{"formula": "(101) surface of α-cristobalite SiO2 with 4.9 Q³ silanols/nm²", "case": "band of the symmetric Si-O stretch of O bonded to two Si (mixed with the skeletal bend at Si bonded to C and three O; motion of the slab's own bonds; one mode per cell) at the reacting site after the step O-H* + Si(nPr)(OMe)3 → O-Si(nPr)(OMe)2* + MeOH, 1.6 nm² cell", "xc": "r2SCAN+rVV10", "remark": "the product may have lower forms", "mean bond length ⟨r⟩ of the stretching bonds [Å]": 1.615, "Cartesian interatomic force constant along the bond [eV/Å²]": 26.3}
{"formula": "Si(110) covered with hydrogen except at the reacting site", "case": "band of the Si-H stretch of SiH bonded to Ge and two Si (one mode per cell) at the reacting site before the step SiH2Cl2(g) → SiHCl2* + H* (at two bonded surface atoms (bare Ge and bare Ge)), 1.3 nm² cell", "xc": "rev-vdW-DF2", "mean bond length ⟨r⟩ of the stretching bonds [Å]": 1.511}